{"compound": "amorphous indium-gallium oxide (1:2 In:Ga)", "system": "H atom (neighbours Ga at 1.67 Å (which has 4 O), In at 2.04 Å (5 O); nearest O at 2.48 and 2.49 Å) at an O vacancy holding one H (charge 0; as H on metal; the missing O was bonded to 3 In and 1 Ga; nearest metals Ga at 1.8 Å, In at 2.2 Å, In at 2.4 Å, In at 2.8 Å and Ga at 3.0 Å)", "method": "r²SCAN", "remark": "a learned potential made the glass; this form is never the stable one in HSE06", "integrated s spin density within the atom's PAW sphere [electrons]": 0.007}
{"compound": "amorphous InGaZnO4 of low density (5.24 g/cm³)", "system": "Zn atom (neighbours O at 1.93, 2.06, 2.18 and 2.30 Å; H at 1.78 Å; nearest metal Zn at 2.82 Å; 1.78 Å from the defect) at an O vacancy holding one H (charge 0; as H on metal; the missing O was bonded to 1 Ga and 2 Zn; nearest metals Ga at 1.8 Å, Zn at 1.9 Å, Zn at 2.1 Å, Zn at 2.8 Å and Zn at 3.8 Å)", "method": "r²SCAN", "remark": "a learned potential made the glass; it may ionize in a larger cell; this form is never the stable one in HSE06", "integrated s spin density within the atom's PAW sphere [electrons]": 0.012, "np↑ − np↓ within the atomic PAW sphere [electrons]": 0.010, "net spin of d character in the atom's projector augmented-wave sphere [electrons]": 0.006}
{"compound": "amorphous gallium-zinc oxide (1:5 Ga:Zn)", "system": "H atom (neighbours Zn at 1.68 Å (which has 3 O), Ga at 1.77 Å (3 O); nearest O at 2.54 and 2.74 Å) at an O vacancy holding one H (charge 0; as H on metal; the missing O was bonded to 1 Ga and 3 Zn; nearest metals Ga at 1.6 Å, Zn at 2.0 Å, Zn at 2.1 Å, Zn at 2.8 Å and Ga at 3.2 Å)", "method": "HSE06 on r2SCAN geometries", "remark": "a learned potential made the glass; this form is never the stable one in HSE06", "integrated s spin density within the atom's PAW sphere [electrons]": 0.053}
{"compound": "amorphous InGaZnO_x (In/Ga/Zn molar ratio 5/1/6)", "system": "In atom (neighbours O at 2.09, 2.14, 2.19, 2.22, 2.23 and 2.25 Å; nearest metal Zn at 3.00 Å; 5.55 Å from the defect) at an O vacancy (charge +1; the missing O was bonded to 2 In and 2 Zn; nearest metals Zn at 2.0 Å, In at 2.0 Å, In at 2.1 Å, Zn at 2.2 Å and Zn at 3.1 Å)", "method": "r²SCAN", "remark": "a learned potential made the glass; it may ionize in a larger cell; this form is never the stable one in HSE06", "integrated s spin density within the atom's PAW sphere [electrons]": 0.002, "np↑ − np↓ within the atomic PAW sphere [electrons]": 0.001, "net spin of d character in the atom's projector augmented-wave sphere [electrons]": 0.000}
{"compound": "amorphous gallium-zinc oxide (2:1 Ga:Zn)", "system": "Zn atom (neighbours O at 1.93, 1.96, 1.96 and 2.00 Å; H at 1.71 Å; nearest metal Ga at 2.88 Å; 1.71 Å from the defect) at interstitial H (charge 0; as H on metal; nearest metals Zn at 1.7 Å, Ga at 1.9 Å, Ga at 2.6 Å, Zn at 2.8 Å and Ga at 3.4 Å)", "method": "r²SCAN", "remark": "a learned potential made the glass; the structure isn't a minimum in HSE06; this form is never the stable one in HSE06", "integrated s spin density within the atom's PAW sphere [electrons]": -0.009, "np↑ − np↓ within the atomic PAW sphere [electrons]": 0.000, "net spin of d character in the atom's projector augmented-wave sphere [electrons]": 0.092}
{"compound": "amorphous InGaZnO_x (In/Ga/Zn molar ratio 1/1/2)", "system": "In atom (neighbours O at 2.09, 2.11, 2.16, 2.20 and 2.21 Å; nearest metal In at 3.03 Å; 6.34 Å from the defect) at an O vacancy holding one H (charge 0; as H on metal; the missing O was bonded to 2 Ga and 1 Zn; nearest metals In at 1.9 Å, Zn at 2.2 Å, Ga at 2.7 Å, In at 3.0 Å and Ga at 3.1 Å)", "method": "LAK on r2SCAN geometries", "remark": "a learned potential made the glass; it may ionize in a larger cell; this form is never the stable one in HSE06", "integrated s spin density within the atom's PAW sphere [electrons]": 0.002, "np↑ − np↓ within the atomic PAW sphere [electrons]": 0.000, "net spin of d character in the atom's projector augmented-wave sphere [electrons]": 0.000}
{"compound": "amorphous In-Zn oxide (In:Zn = 1:1)", "system": "In atom (neighbours O at 2.04, 2.13, 2.16, 2.25 and 2.33 Å; nearest metal Zn at 3.01 Å; 5.35 Å from the defect) at an O vacancy (charge +1; the missing O was bonded to 2 In and 1 Zn; nearest metals In at 2.0 Å, Zn at 2.1 Å, In at 2.3 Å, In at 3.1 Å and Zn at 3.8 Å)", "method": "HSE06 on r2SCAN geometries", "remark": "a learned potential made the glass; it may ionize in a larger cell; this form is never the stable one in HSE06", "integrated s spin density within the atom's PAW sphere [electrons]": 0.002, "np↑ − np↓ within the atomic PAW sphere [electrons]": 0.001, "net spin of d character in the atom's projector augmented-wave sphere [electrons]": 0.000}
{"compound": "amorphous Ga2O3", "system": "Ga atom (neighbours O at 1.85, 1.86, 1.89 and 1.89 Å; nearest metal Ga at 2.95 Å; 2.96 Å from the defect) at interstitial H (charge 0; as H on metal; nearest metals Ga at 1.8 Å, Ga at 1.9 Å, Ga at 2.4 Å, Ga at 2.9 Å and Ga at 3.0 Å)", "method": "LAK on r2SCAN geometries", "remark": "a learned potential made the glass; the structure isn't a minimum in HSE06; this form is never the stable one in HSE06", "integrated s spin density within the atom's PAW sphere [electrons]": 0.001, "np↑ − np↓ within the atomic PAW sphere [electrons]": 0.002, "net spin of d character in the atom's projector augmented-wave sphere [electrons]": 0.003}
{"compound": "amorphous InGaZnO_x (In/Ga/Zn molar ratio 1/3/2)", "system": "Ga atom (neighbours O at 1.81, 1.84 and 1.88 Å; nearest metal Zn at 2.93 Å; 1.62 Å from the defect) with the most spin in its sphere at an O vacancy (charge +1; the missing O was bonded to 1 In, 1 Ga and 2 Zn; nearest metals Ga at 1.6 Å, Zn at 1.8 Å, In at 2.6 Å, Zn at 2.8 Å and Ga at 3.4 Å)", "method": "HSE06 on r2SCAN geometries", "remark": "a learned potential made the glass; this form is never the stable one in HSE06", "integrated s spin density within the atom's PAW sphere [electrons]": 0.110, "np↑ − np↓ within the atomic PAW sphere [electrons]": 0.116, "net spin of d character in the atom's projector augmented-wave sphere [electrons]": 0.007}
{"compound": "amorphous InGaZnO_x (In/Ga/Zn molar ratio 3/2/1)", "system": "Ga atom (neighbours O at 1.83 and 1.83 Å; H at 1.76 Å; nearest metal Zn at 2.81 Å; 1.76 Å from the defect) with the most spin in its sphere at an O vacancy holding one H (charge 0; as H on metal; the missing O was bonded to 2 In and 1 Ga; nearest metals Ga at 1.9 Å, In at 2.0 Å, In at 2.3 Å, Ga at 3.3 Å and Zn at 3.4 Å)", "method": "LAK on r2SCAN geometries", "remark": "a learned potential made the glass; it may ionize in a larger cell; this form is never the stable one in HSE06", "integrated s spin density within the atom's PAW sphere [electrons]": 0.162, "np↑ − np↓ within the atomic PAW sphere [electrons]": 0.119, "net spin of d character in the atom's projector augmented-wave sphere [electrons]": 0.002}
{"compound": "amorphous indium-zinc oxide (1:2 In:Zn)", "system": "Zn atom (neighbours O at 1.90, 1.90, 2.00 and 2.05 Å; nearest metal Zn at 2.54 Å; 3.83 Å from the defect) at interstitial H (charge 0; as H on metal; nearest metals Zn at 2.2 Å, In at 2.5 Å, In at 2.6 Å, In at 2.9 Å and Zn at 3.0 Å)", "method": "LAK on r2SCAN geometries", "remark": "a learned potential made the glass; the structure isn't a minimum in HSE06; this form is never the stable one in HSE06", "integrated s spin density within the atom's PAW sphere [electrons]": 0.002, "np↑ − np↓ within the atomic PAW sphere [electrons]": 0.003, "net spin of d character in the atom's projector augmented-wave sphere [electrons]": 0.003}
{"compound": "amorphous Ga-Zn oxide (Ga:Zn = 1:1)", "system": "O atom (neighbours Ga at 1.87 Å (which has 5 O), Zn at 1.92 Å (4 O), Zn at 1.95 Å (4 O); 5.95 Å from the defect) at an O vacancy holding one H (charge 0; as H on metal; the missing O was bonded to 2 Ga and 1 Zn; nearest metals Zn at 1.8 Å, Ga at 1.9 Å, Zn at 2.5 Å, Ga at 2.8 Å and Ga at 3.3 Å)", "method": "r²SCAN", "remark": "a learned potential made the glass; this form is never the stable one in HSE06", "integrated s spin density within the atom's PAW sphere [electrons]": 0.009, "np↑ − np↓ within the atomic PAW sphere [electrons]": 0.063}
{"compound": "amorphous InGaZnO_x (In/Ga/Zn molar ratio 2/3/1)", "system": "In atom (neighbours O at 2.03, 2.07, 2.07 and 2.13 Å; nearest metal Zn at 3.28 Å; 2.29 Å from the defect) at an O vacancy (charge +1; the missing O was bonded to 3 In; nearest metals In at 1.7 Å, In at 2.2 Å, In at 2.3 Å, Ga at 3.1 Å and Zn at 3.4 Å)", "method": "HSE06 on r2SCAN geometries", "remark": "a learned potential made the glass; this form is never the stable one in HSE06", "integrated s spin density within the atom's PAW sphere [electrons]": 0.012, "np↑ − np↓ within the atomic PAW sphere [electrons]": 0.008, "net spin of d character in the atom's projector augmented-wave sphere [electrons]": 0.004}
{"compound": "amorphous InGaZnO_x (In/Ga/Zn molar ratio 1/4/1)", "system": "Ga atom (neighbours O at 1.83, 1.88, 1.89 and 2.00 Å; nearest metal Ga at 2.93 Å; 2.23 Å from the defect) at an O vacancy (charge +1; the missing O was bonded to 1 In and 2 Ga; nearest metals Ga at 1.7 Å, Ga at 2.2 Å, In at 2.5 Å, Ga at 3.1 Å and Ga at 3.4 Å)", "method": "HSE06 on r2SCAN geometries", "remark": "a learned potential made the glass; this form is never the stable one in HSE06", "integrated s spin density within the atom's PAW sphere [electrons]": 0.005, "np↑ − np↓ within the atomic PAW sphere [electrons]": 0.011, "net spin of d character in the atom's projector augmented-wave sphere [electrons]": 0.004}
{"compound": "amorphous indium-gallium oxide (1:5 In:Ga)", "system": "Ga atom (neighbours O at 1.84, 1.90, 1.91 and 2.18 Å; nearest metal Ga at 2.69 Å; 1.83 Å from the defect) with the most spin in its sphere at an O vacancy (charge +1; the missing O was bonded to 3 Ga; nearest metals Ga at 1.2 Å, Ga at 1.8 Å, Ga at 3.3 Å, Ga at 3.6 Å and Ga at 3.6 Å)", "method": "LAK on r2SCAN geometries", "remark": "a learned potential made the glass; this form is never the stable one in HSE06", "integrated s spin density within the atom's PAW sphere [electrons]": 0.084, "np↑ − np↓ within the atomic PAW sphere [electrons]": 0.067, "net spin of d character in the atom's projector augmented-wave sphere [electrons]": 0.008}
{"compound": "amorphous indium-zinc oxide (5:1 In:Zn)", "system": "O atom (neighbours In at 2.12 Å (which has 4 O), In at 2.23 Å (4 O), In at 2.25 Å (6 O), In at 2.33 Å (6 O); 2.53 Å from the defect) at an O vacancy (charge +1; the missing O was bonded to 3 In and 1 Zn; nearest metals In at 1.7 Å, Zn at 2.4 Å, In at 2.7 Å, In at 2.9 Å and In at 2.9 Å)", "method": "HSE06 on r2SCAN geometries", "remark": "a learned potential made the glass; it may ionize in a larger cell; this form is never the stable one in HSE06", "integrated s spin density within the atom's PAW sphere [electrons]": 0.008, "np↑ − np↓ within the atomic PAW sphere [electrons]": 0.045}